DFT results

When the (101) surface of tetragonal Fe4Pt5Ni4 (I4/m) (3.4 Å thin film) is calculated with PBEsol, the average nearest-neighbour interatomic distance is 2.368 Å, the slab thickness between the outermost nuclei is 2.375 Å and the closest atom–atom distance is 2.289 Å.

We ran HSE06 on the (11-20) surface of rhombohedral Ba2PI (R-3m) (4.7 Å thin film) and found that its average nearest-neighbour interatomic distance is 3.081 Å, its slab thickness between the outermost nuclei is 2.709 Å and its closest atom–atom distance is 2.943 Å.

We ran HSE06 on the (010) surface of monoclinic HgZnS2 (Cm) (7.9 Å thin film) and found that its average nearest-neighbour interatomic distance is 2.344 Å, its slab thickness between the outermost nuclei is 6.464 Å and its closest atom–atom distance is 2.271 Å.

When the (11-20) surface of La2Sc3 (R-3m) (6.8 Å film) is calculated with r2SCAN, the average nearest-neighbour interatomic distance is 3.189 Å, the slab thickness between the outermost nuclei is 5.306 Å and the closest atom–atom distance is 3.067 Å.

We ran r2SCAN on the (001) surface of tetragonal AgIn4 (I4/m) (7.3 Å thin film) and found that its average nearest-neighbour interatomic distance is 2.970 Å, its slab thickness between the outermost nuclei is 5.108 Å and its closest atom–atom distance is 2.854 Å.

When the (100) surface of tetragonal SrAg2Te2 (I4/mmm) (6.3 Å thin film) is calculated with r2SCAN, the average nearest-neighbour interatomic distance is 2.848 Å, the slab thickness between the outermost nuclei is 5.155 Å and the closest atom–atom distance is 2.661 Å.

We ran r2SCAN on the (110) surface of tetragonal Zr4WZn3 (P4/mmm) (11.8 Å thin film) and found that its average nearest-neighbour interatomic distance is 2.838 Å, its slab thickness between the outermost nuclei is 9.778 Å and its closest atom–atom distance is 2.773 Å.

When the (10-10) surface of trigonal Pd2NiSb6 (P-31m) (22.9 Å thin film) is calculated with r2SCAN, the average nearest-neighbour interatomic distance is 2.607 Å, the slab thickness between the outermost nuclei is 20.91 Å and the closest atom–atom distance is 2.574 Å.

We ran PBEsol on a film, in (001) orientation, of MgYPd (roughly 13 angstroms thick, using the ordered phase's crystallographic axes, outermost yttrium atoms replaced by lanthanum) and found that its average nearest-neighbour interatomic distance is 2.762 Å, its thickness d from the bottommost to the topmost atom is 11.69 Å and its first-neighbor distance from a substitutional site to the film's host atoms is 2.853 Å.

We ran r2SCAN on the (100) surface of LaPdCuSn2 (P4/nmm) (4.5 Å film) and found that its average nearest-neighbour interatomic distance is 2.709 Å, its slab thickness between the outermost nuclei is 2.952 Å and its closest atom–atom distance is 2.578 Å.

When the (100) surface of Hf2Zr3C5 (C2/m) (19.0 Å film) is calculated with r2SCAN, the average nearest-neighbour interatomic distance is 2.257 Å, the slab thickness between the outermost nuclei is 17.79 Å and the closest atom–atom distance is 2.136 Å.

We ran r2SCAN on the (10-10) surface of Sc4PtCu2Ga (R-3m) (5.3 Å film) and found that its average nearest-neighbour interatomic distance is 2.665 Å, its slab thickness between the outermost nuclei is 3.966 Å and its closest atom–atom distance is 2.544 Å.